Calculated properties

CrCoNi2 [#119]
functional: DFT (r2SCAN)
average on-site plus induced spin moment μs per Cr: 2.54 Bohr magnetons
average on-site plus induced spin moment μs per Co: 1.93 Bohr magnetons

CH8N3O3P [#4]
functional: hybrid DFT (HSE06)
calculated lowest direct bandgap: 7.44 eV
calculated band gap with SOC: 7.29 eV

Mn7InN2 [#123]
functional: DFT (r2SCAN)
calculated electronic band gap: 0.00 eV

ZnPtF6 [#163]
functional: DFT (r2SCAN)
bulk modulus: 52 GPa

C8H6Br2O4 [#14]
functional: r²SCAN+rVV10
shortest C–H bond length: 1.09 Å
shortest C–O bond length: 1.22 Å
nearest-neighbour C–C distance: 1.36 Å
shortest C–Br bond length: 1.88 Å

Rb3TlNp2Te6 [#12]
functional: r²SCAN+rVV10
Np 5f orbital occupancy per atom: 4.0
centre of gravity of the occupied Np 5f states with respect to the Fermi energy: -0.86 eV
Te 5s orbital occupancy per atom: 1.7
centre of gravity of the occupied Te 5s states with respect to the Fermi energy: -10.09 eV
Te 5p orbital occupancy per atom: 4.6
centre of gravity of the occupied Te 5p states with respect to the Fermi energy: -1.64 eV

BaSrCaFeO6 [F-43m]
functional: r²SCAN+U
CIELAB lightness L*: 56
CIE a*: -2
CIELAB b* (+ yellow, − blue): -16
C* (CIELAB color): 16

HfZr2NbO [#123]
functional: DFT (r2SCAN)
unscreened plasma frequency: 4.61 eV
vF,rms: 5.16 ×10⁵ m/s
λ × ρ0: 12.5 ×10⁻¹⁶ Ω m²
minimum unscreened plasma frequency: 4.54 eV
ωp,max: 4.75 eV
ρλ product along the best axis: 12.1 ×10⁻¹⁶ Ω m²

La2Cl3 [C2/m]
functional: r²SCAN+rVV10
mean Bader basin volume V_Bader of La: 29.8 Å³
mean Bader basin volume V_Bader of Cl: 31.0 Å³

WSF4 [#29]
functional: r²SCAN+U+rVV10
mean Bader basin volume V_Bader of W: 10.1 Å³
mean Bader basin volume V_Bader of S: 31.9 Å³
mean Bader basin volume V_Bader of F: 15.0 Å³

Ca4Pu3ZrN8 [#166]
functional: DFT (r2SCAN)
formation enthalpy: -1.53 eV/atom

TiRhAl [#194]
functional: DFT (r2SCAN)
bulk resistivity times mean free path along the axis where the product is largest: 26.2 ×10⁻¹⁶ Ω m²

(H3O)CdCl3 [#62]
functional: r²SCAN+rVV10
B/G ratio: 2.25
compressional wave velocity: 2.88 km s⁻¹
transverse wave speed cT: 1.52 km s⁻¹
average sound velocity: 1.70 km s⁻¹
Debye temp.: 199 K
minimal lattice thermal conductivity (k_min): 0.51 W/mK

Ni9Ge2Si [#123]
functional: DFT (r2SCAN)
mean Bader basin volume V_Bader of Ni: 10.5 Å³
mean Bader basin volume V_Bader of Ge: 12.2 Å³
mean Bader basin volume V_Bader of Si: 10.7 Å³

NaPu5Cl12 [C2/m]
functional: r²SCAN+rVV10
net magnetization: 0.72 T
spin polarization of the density of states at the Fermi level: 100 %

Li2Cu5Si4O14 [P-1]
functional: DFT (r2SCAN)
mh* at 20° from [101]: 5.1 m₀
mh* at 20° from [1−1−1]: 7.5 m₀
hole mass mh at 20° off the b-axis: 12 m₀

Au4GeP10 [#160]
functional: DFT (r2SCAN)
Im ε_inter at ħω = 0.5 eV: 1.3
Im ε_inter at ħω = 0.75 eV: 5.7
Im ε_inter at ħω = 1 eV: 3.8
Im ε_inter at ħω = 1.25 eV: 9.4
Im ε_inter at ħω = 1.5 eV: 14
Im ε_inter at ħω = 2 eV: 13

Ca3RuN3 [#176]
functional: DFT (r2SCAN)
electric field gradient Vzz at Ca: 5.09 ×10²¹ V/m²
(Vxx − Vyy)/Vzz at the Ca site: 0.31
magnitude of e²qQ/h at the Ca site: 5.02 MHz
highest NQR transition frequency for Ca: 1.07 MHz
electric field gradient Vzz at Ru: 3.97 ×10²¹ V/m²
(Vxx − Vyy)/Vzz at the Ru site: 0.40

GaAl14Si [Amm2]
functional: DFT (r2SCAN)
shortest Al–Si bond length: 2.79 Å
nearest-neighbour Al–Al distance: 2.80 Å
shortest Ga–Al bond length: 2.80 Å

NaCu2(SO4)2(OH)·H2O [#8]
functional: r²SCAN shifted to the HSE06 gap
principal refractive index at 589 nm (axis inclined 25° to c): 1.63
refractive index along the b axis at 589 nm: 1.67
refractive index for 589 nm light polarised at an angle of 55° to the a-axis: 1.76
experimental value: NaCu2(SO4)2(OH)(H2O) (natrochalcite, C2/m): refractive index 1.655 (at 589 nm)

NiCl6F2 [#12]
functional: r²SCAN+U+rVV10
formation enthalpy: -0.60 eV/atom

Y6Cu5Ag [Cmmm]
functional: DFT (r2SCAN)
Y 4d orbital occupancy per atom: 2.2
centre of gravity of the occupied Y 4d states with respect to the Fermi energy: -1.95 eV
Cu 3d orbital occupancy per atom: 9.7
centre of gravity of the occupied Cu 3d states with respect to the Fermi energy: -3.12 eV
Ag 4d orbital occupancy per atom: 9.7
centre of gravity of the occupied Ag 4d states with respect to the Fermi energy: -5.48 eV

K2Pd(SeO4)2 [P-1]
functional: hybrid DFT (HSE06)
calculated lowest direct bandgap: 3.85 eV
calculated band gap with SOC: 3.79 eV

Y6Ge3SeS2 [#12]
functional: DFT (r2SCAN)
D(EF): 0.16 per eV per atom